formula; symmetry; case; functional; result
orthorhombic Al2 As2 Ga1 N1; Imm2, #44; neutral gallium vacancy (V_Ga), 30 atoms per supercell; GGA-PBE; density of states N(E) averaged over approximately EF ± 0.4 eV 0.136 states/eV per atom
trigonal Mo7 N8 Ti1; P3m1, #156; neutral nitrogen vacancy (V_N) (site 2 of 4), 32 atoms per supercell; GGA-PBEsol; density of states N(E) averaged over approximately EF ± 0.4 eV 0.436 states/eV per atom
tetragonal As2 Pd2 Sr1; P4/mmm, #123; indium replacing palladium (In_Pd), 25% In-doped; AM05+SOC; density of states N(E) averaged over approximately EF ± 0.4 eV 0.377 states/eV per atom
tetragonal Cs1 O4 Se1; I41/amd, #141; neutral selenium vacancy (V_Se), 24 atoms per supercell; GGA-PBE; density of states N(E) averaged over approximately EF ± 0.4 eV 0.592 states/eV per atom
rhombohedral Co1 Rh1; R-3m, #166; copper replacing cobalt (Cu_Co), 1 of 16 replaced; GGA-PBEsol; "density of states N(E) averaged over approximately EF ± 0.4 eV 1.415 states/eV per atom; degree of spin polarisation around EF -20.61 %; max. atomic spin moment ms 1.756 μB"
orthorhombic Mo2 Si8 Ta1 W1; Pmmm, #47; indium replacing silicon (In_Si) (next to 4 Mo, 5 Si and 1 Ta), 12.5% In-doped; r2SCAN meta-GGA; density of states N(E) averaged over approximately EF ± 0.4 eV 0.286 states/eV per atom
Al3 In1 S3 Sc2 Te6; -; two-dimensional crystal; GGA-PBE; density of states N(E) averaged over approximately EF ± 0.4 eV 0.210 states/eV per atom
orthorhombic Al1 Ga1; Aem2, #39; lead replacing gallium (Pb_Ga), 1 of 16 replaced; revPBE; density of states N(E) averaged over approximately EF ± 0.4 eV 0.274 states/eV per atom